Computed values

hydroxylated α-cristobalite SiO<sub>2</sub>(101) with 4.9 single silanols per nm², reaction O-Zr(NMe2)3* + NH3 → O-Zr(NH2)(NMe2)2* + HNMe2 (co-reactant's ligand exchange; following O-H* + Zr(NMe2)4 → O-Zr(NMe2)3* + HNMe2; the grafted Zr is bonded to one O and one OH of the surface), surface cell area 1.63 nm² | transition-state theory on ωB97M-V//r²SCAN+rVV10 with a CCSD(T) cluster correction (remark: r2SCAN+rVV10 missed its lab check on barriers; a barrierless path may exist; a lower path may exist) | log10 of the reaction rate per free site in s⁻¹ from the gas at 1 Torr and 100 °C -4.0 | log10 of the reaction rate per free site in s⁻¹ from the gas at 1 Torr and 200 °C -2.9 | log10 of the reaction rate per free site in s⁻¹ from the gas at 1 Torr and 300 °C -2.1 | log10 of the reaction rate per free site in s⁻¹ from the gas at 1 Torr and 400 °C -1.5 | common logarithm of the rate constant in s⁻¹ for the adsorbed reactant to cross the barrier at 100 °C -2.7 | common logarithm of the rate constant in s⁻¹ for the adsorbed reactant to cross the barrier at 200 °C 0.4
Si(111), with one H on each top Si atom, etch step (*Si)SiCl3 + HCl(g) → *SiH + SiCl4(g) (HCl breaking the last Si-Si back bond; once the site has reacted with 2 HCl), 1.15 nm² cell | transition-state theory on RPBE//r²SCAN+rVV10 (remark: r2SCAN+rVV10 missed its lab check on barriers; a higher saddle may lie on the way; other bonds change too) | log10 of the reaction rate per free site (s⁻¹) from the gas at 1 Torr and 25 °C -32.1 | log10 of the reaction rate per free site (s⁻¹) from the gas at 1 Torr and 250 °C -17.0 | log10 of the reaction rate per free site (s⁻¹) from the gas at 1 Torr and 600 °C -8.9
β-Si<sub>3</sub>N<sub>4</sub> (0001) surface with NH<sub>2</sub> and NH densities of 6.0 and 6.0 nm⁻², respectively, reaction N-HfCl(NH2)2* + NH3 → N-Hf(NH2)3* + HCl (co-reactant's ligand exchange; following N-H* + HfCl4 → N-HfCl3* + HCl and then N-HfCl3* + NH3 → N-HfCl2(NH2)* + HCl and then N-HfCl2(NH2)* + NH3 → N-HfCl(NH2)2* + HCl; the grafted Hf is bonded to one N and three NH2 of the surface), surface cell area 1.50 nm² | transition-state theory on r²SCAN+rVV10 (remark: this method missed its lab check on barriers; the products lie above the transition state) | log10 of the reaction rate per free site in s⁻¹ from the gas at 1 Torr and 100 °C -3.8 | log10 of the reaction rate per free site in s⁻¹ from the gas at 1 Torr and 200 °C -2.5 | log10 of the reaction rate per free site in s⁻¹ from the gas at 1 Torr and 300 °C -1.7 | log10 of the reaction rate per free site in s⁻¹ from the gas at 1 Torr and 400 °C -1.0 | common logarithm of the rate constant in s⁻¹ for the adsorbed reactant to cross the barrier at 100 °C 0.3 | common logarithm of the rate constant in s⁻¹ for the adsorbed reactant to cross the barrier at 200 °C 2.7
H-covered Ge(110) with one adatom bound to each topmost Ge, etch step (*Ge)(*GeH)2GeH + NH3(g) → (*Ge)(*GeH)GeH(NH2) + *GeH2 (NH3 breaking the Ge-Ge chain bond), 1.36 nm² supercell | transition-state theory on HSE06-D3(BJ)//r²SCAN+rVV10 with a ωB97M-V cluster correction (remark: r2SCAN+rVV10 missed its lab check on barriers) | log10 of the reaction rate per free site in s⁻¹ from the gas phase at 1 Torr and 25 °C -28.2 | log10 of the reaction rate per free site in s⁻¹ from the gas phase at 1 Torr and 250 °C -15.1 | log10 of the reaction rate per free site in s⁻¹ from the gas phase at 1 Torr and 600 °C -8.0 | log10 of the rate constant in s⁻¹ for passage from the adsorbed state through the TS at 25 °C -22.0
clean Si(001)-2×1, with its top layer of Ge, reaction SiH2Cl2(g) → SiHCl2* + H* (dissociative adsorption) at the two atoms of one dimer (bare Ge and bare Ge), 2.36 nm² cell | transition-state theory on r²SCAN+rVV10 (remark: this method missed its lab check on barriers) | log10 of the reaction rate per free site in s⁻¹ from the gas at 1 Torr and 400 °C 0.3 | log10 of the reaction rate per free site in s⁻¹ from the gas at 1 Torr and 600 °C 0.7 | log10 of the reaction rate per free site in s⁻¹ from the gas at 1 Torr and 800 °C 0.9 | log10 of the reaction rate per free site in s⁻¹ from the gas at 1 Torr and 1000 °C 1.1 | common logarithm of the rate constant in s⁻¹ for the adsorbed reactant to cross the barrier at 400 °C 7.9 | common logarithm of the rate constant in s⁻¹ for the adsorbed reactant to cross the barrier at 600 °C 8.9
(111) surface of diamond covered with hydrogen except at the reaction site, reaction C2H2(g) → C2H2* (addition to dangling bonds; one C atom bonds to each site) at two neighbouring top atoms (bare C and bare C), surface cell area 0.88 nm² | transition-state theory on ωB97M-V//r²SCAN+rVV10 (remark: r2SCAN+rVV10 missed its lab check on barriers; a spin crossing wasn't calculated; a structure isn't fully relaxed; its electronic state is in doubt) | log10 of the reaction rate per free site in s⁻¹ from the gas at 1 Torr and 700 °C 3.8 | log10 of the reaction rate per free site in s⁻¹ from the gas at 1 Torr and 900 °C 3.8 | log10 of the reaction rate per free site in s⁻¹ from the gas at 1 Torr and 1100 °C 3.9
otherwise H-saturated 4H-SiC(11-20), reaction SiHCl3(g) → SiHCl2* + Cl* (dissociative adsorption; SiHCl2 goes to the C atom and Cl to the Si atom) at two bonded surface atoms (bare Si and bare C), surface cell area 1.07 nm² | transition-state theory on HSE06-D3(BJ)//r²SCAN+rVV10 (remark: r2SCAN+rVV10 missed its lab check on barriers) | log10 of the reaction rate per free site in s⁻¹ from the gas at 1 Torr and 1100 °C 3.3 | log10 of the reaction rate per free site in s⁻¹ from the gas at 1 Torr and 1350 °C 3.0 | log10 of the reaction rate per free site in s⁻¹ from the gas at 1 Torr and 1600 °C 2.9